| Crystal | Case | Theory | Remark | Core-level Hf 4f7/2 binding energy (from the vacuum level of the adsorbate-free surface, calibrated to one measured line) [eV] |
|---|---|---|---|---|
| clean (-111)-oriented monoclinic HfO2 surface | Hf atom (bonded to 4 N, and to 2 O of the surface) of intact adsorbed Hf(NMe2)4, coverage 0.76 per nm² | HSE06 ΔSCF on r²SCAN+rVV10 geometries | its lab check passed, but had no case like this; its calibration, in a metal, may not carry over; less sure for a transition metal in a compound | 20.56 |
| α-cristobalite SiO2(101) with 4.9 Q³ silanols/nm² | Hf atom (in C6H20HfN3O3Sn; bonded to 2 O and 3 N) of the adsorbed product of the step Sn-O-H* + Hf(NMe2)4 → Sn-O-Hf(NMe2)3* + HNMe2 (earlier: SnCl4 binds at O-H and loses Cl as HCl, then H2O replaces the grafted group's Cl with OH, releasing HCl (three times)), coverage 0.61 per nm² | HSE06 ΔSCF on r²SCAN+rVV10 geometries | its lab check passed, but had no case like this; its calibration, in a metal, may not carry over; the product may have lower forms; less sure for a transition metal in a compound | 21.59 |